Computed values

Q: What does DFT (r2SCAN) give for Ag₂Al₂TeSe₃ (space group C2, monoclinic)?
A: The directionally averaged hole effective mass (harmonic mean) is 0.424 m₀, the maximum phonon frequency at Γ (simulation cell) is 353.4 cm^-1 and the mixing enthalpy with respect to I-42d AgAlTe₂ and I-42d AgAlSe₂ is 10.11 meV per atom.